First-principles data

We ran AM05 on LiLaGe2 [Pnma] and found that its density of electronic states g(E) within roughly 0.4 eV on either side of the Fermi level is 0.294 states/eV per atom. We ran PBEsol on a neutral Al-on-Ru antisite (14-fold site) in Ru3PtAl4 [R-3m] (32-atom cell) and found that its density of electronic states g(E) within roughly 0.4 eV on either side of the Fermi level is 0.242 states/eV per atom. When a gallium atom occupying an indium lattice site in InNp<sub>2</sub>Pd<sub>2</sub> [P4/mbm, #127] (1-in-6 replacement) is calculated with PBEsol+SOC (remark: not the ground state), the density of electronic states g(E) within roughly 0.4 eV on either side of the Fermi level is 2.401 states/eV per atom, the total magnetic moment per cell is 40.73 Bohr magnetons, the largest on-site spin moment is 3.245 Bohr magnetons and the highest atom-resolved orbital moment m<sub>L</sub> in absolute value is 3.410 Bohr magnetons. When a neutral Pt vacancy (5-fold site) in La2Pt3AuAl4 [P-4m2] (40-atom cell) is calculated with HSE06, the density of electronic states g(E) within roughly 0.4 eV on either side of the Fermi level is 0.534 states/eV per atom. We ran SOGGA on a neutral H interstitial in Y5S6 [C2/m] (33-atom cell) and found that its density of electronic states g(E) within roughly 0.4 eV on either side of the Fermi level is 0.322 states/eV per atom. We ran r2SCAN on Zr6ZnSb2 [P-62m] and found that its density of electronic states g(E) within roughly 0.4 eV on either side of the Fermi level is 0.647 states/eV per atom. We ran r²SCAN-L on a palladium atom occupying a gold lattice site (11-fold site) in Al<sub>2</sub>Au<sub>3</sub>Zr [P6<sub>3</sub>/mmc, #194] (1-in-18 replacement) and found that its density of electronic states g(E) within roughly 0.4 eV on either side of the Fermi level is 0.426 states/eV per atom. When an aluminum atom occupying a boron lattice site (site 3 of 3) in B<sub>3</sub>Hf<sub>2</sub> [Cmcm, #63] (1-in-30 replacement) is calculated with BEEF-vdW, the density of electronic states g(E) within roughly 0.4 eV on either side of the Fermi level is 0.290 states/eV per atom. We ran SCAN+rVV10 on PdRuSi<sub>2</sub>Y [I-4m2, #119] and found that its density of electronic states g(E) within roughly 0.4 eV on either side of the Fermi level is 0.389 states/eV per atom. We ran BEEF-vdW on a tin atom occupying an indium lattice site (site 2 of 6) in As<sub>5</sub>GaIn<sub>6</sub>N<sub>2</sub> [Cm, #8] (1-in-18 replacement) and found that its density of electronic states g(E) within roughly 0.4 eV on either side of the Fermi level is 0.101 states/eV per atom. When AgAu<sub>3</sub>In<sub>3</sub>Pd<sub>2</sub> [P-62m, #189] is calculated with GAM, the density of electronic states g(E) within roughly 0.4 eV on either side of the Fermi level is 0.338 states/eV per atom. When a neutral palladium-site vacancy in InPd<sub>3</sub> [P6<sub>3</sub>/mmc, #194] (24-atom simulation cell) is calculated with MS-B86bl, the density of electronic states g(E) within roughly 0.4 eV on either side of the Fermi level is 0.757 states/eV per atom. When a neutral interstitial hydrogen atom in Mg<sub>3</sub>RuSc<sub>4</sub> [P4/mmm, #123] (32-atom simulation cell) is calculated with r2SCAN, the density of electronic states g(E) within roughly 0.4 eV on either side of the Fermi level is 0.716 states/eV per atom. We ran rSCAN on Fe<sub>18</sub>Ge<sub>17</sub>Re [P-62m, #189] and found that its density of electronic states g(E) within roughly 0.4 eV on either side of the Fermi level is 0.560 states/eV per atom, its degree of spin polarisation around E<sub>F</sub> is -13.40 % and its largest on-site spin moment is 2.361 Bohr magnetons. We ran HSEsol on a neutral Zn interstitial in La5Zn3 [P4/mmm] (32-atom cell) and found that its density of electronic states g(E) within roughly 0.4 eV on either side of the Fermi level is 0.794 states/eV per atom. We ran r2SCAN on C<sub>2</sub>CrTi [P6<sub>3</sub>/mmc, #194] and found that its density of electronic states g(E) within roughly 0.4 eV on either side of the Fermi level is 0.217 states/eV per atom. When L1₂-ordered AgPt<sub>3</sub> is calculated with LDA, the density of electronic states g(E) within roughly 0.4 eV on either side of the Fermi level is 0.915 states/eV per atom. When a cadmium atom occupying an aluminum lattice site (site 3 of 4) in Al<sub>9</sub>TaTi<sub>2</sub> [P-1, #2] (1-in-18 replacement) is calculated with r2SCAN, the density of electronic states g(E) within roughly 0.4 eV on either side of the Fermi level is 0.377 states/eV per atom. When 1T-vanadium disulfide is calculated with LDA, the density of electronic states g(E) within roughly 0.4 eV on either side of the Fermi level is 0.677 states/eV per atom, the degree of spin polarisation around E<sub>F</sub> is 5.06 % and the largest on-site spin moment is 0.396 Bohr magnetons. When a neutral Pd-on-Te antisite in Pd2AuTe6 [P-31m] (27-atom cell) is calculated with LDA (remark: doubtful: the cells may differ in a second way, such as a distortion that only some of them made, so their differences needn't come from the stated change), the density of electronic states g(E) within roughly 0.4 eV on either side of the Fermi level is 0.472 states/eV per atom. We ran HSE06 on a neutral indium-site vacancy (next to 3 As and 3 Sb) in As<sub>2</sub>In<sub>5</sub>Sb<sub>3</sub> [C2/m, #12] (30-atom simulation cell) and found that its density of electronic states g(E) within roughly 0.4 eV on either side of the Fermi level is 0.363 states/eV per atom. We ran PBEsol on Al<sub>4</sub>C<sub>4</sub>PbV<sub>7</sub> [Cm, #8] (two solute atoms far from each other) and found that its density of electronic states g(E) within roughly 0.4 eV on either side of the Fermi level is 0.618 states/eV per atom. When a gallium atom occupying a zinc lattice site in AgMgZn<sub>2</sub> [I4/mmm, #139] (1-in-16 replacement) is calculated with SOGGA, the density of electronic states g(E) within roughly 0.4 eV on either side of the Fermi level is 0.278 states/eV per atom. We ran HSE06 on δ1-molybdenum mononitride and found that its density of electronic states g(E) within roughly 0.4 eV on either side of the Fermi level is 0.453 states/eV per atom.